compound; space group; system; theory; remark; result
PtAu₅Zn₂; #6; close pair; HSEsol; -; D(E) averaged from about 0.4 eV below to about 0.4 eV above EF 0.279 states/eV per atom
CrFe₂Ni₉; #123; manganese incorporated on the iron sublattice (Mn_Fe), 1 in 8; PBEsol; -; "a 3.489 angstrom; length of lattice vector c 10.49 angstrom; average distance from the dopant site to its 12 nearest neighbors 2.487 angstrom; lattice volume change on a per-atom basis 0.133 %"
Sc₂Te₃ (scandium sesquitelluride); #148; (112̄0) slab, 10.6 Å film; HSEsol; -; calculated band gap 1.25 eV
Ca₃GeN; #221; neutral missing nitrogen atom (v_N), 35-atom cell; HSEsol; -; D(E) averaged from about 0.4 eV below to about 0.4 eV above EF 0.503 states/eV per atom
nickeline (nickel monoarsenide); -; neutral arsenic on the nickel site (As_Ni), 32-atom cell; r2SCAN; -; "mean outward displacement of first-shell atoms from the defect site 0.106 angstrom; largest displacement of a host atom 0.140 angstrom"
Nb₂TiVS₅O₃; #8; -; PBEsol; -; "Poisson's ratio from the Hill-averaged bulk and shear moduli 0.311; longitudinal sound speed in the polycrystalline material 6.156 km/s; vt (polycrystal) 3.224 km/s; elastic Debye temperature θD 424.3 K"
Ru2B3; P63/mmc; -; AM05; -; D(E) averaged from about 0.4 eV below to about 0.4 eV above EF 0.217 states/eV per atom
V₂Mo₃Cr₄; #164; (101̄0) slab, 7.3 Å film; r2SCAN+rVV10; -; calculated band gap 0.00 eV
Hf2Pt2S3Se5; -; sheet; HSE06; doubtful; VBM depth below vacuum 6.11 eV
ZrTi₃Ta₆Si₈; #1; -; HSE06; -; calculated band gap 0.00 eV
ilmenite-type LiNbO3; R-3; Co substituting for Li, 25% Co; v2-sregTM; -; "total spin magnetic moment of the cell 2 μ_B; highest spin magnetic moment among all atomic sites 1.986 μ_B"
La₂ScRh₄Ge₃; #21; -; HISS; -; D(E) averaged from about 0.4 eV below to about 0.4 eV above EF 0.411 states/eV per atom
V₄Rh; #12; (001) slab, 10.5 Å film; r2SCAN; -; "mean NN distance 2.460 angstrom; vertical distance between the film's topmost and bottommost nuclei 9.571 angstrom; shortest interatomic contact 2.385 angstrom"
In₂GaTe₂Se; #107; (100) slab, 4.2 Å film; HISS; -; calculated band gap 0.00 eV
Nb₃IrPt₂; #123; (101) slab, 8.2 Å film; BLYP; doubtful: it includes the strain energy of another functional's geometry; specific surface energy 1.98 J/m2
NaAgGa₂Te₄; #82; -; r2SCAN; -; atomic volume 32.3 Å³ per atom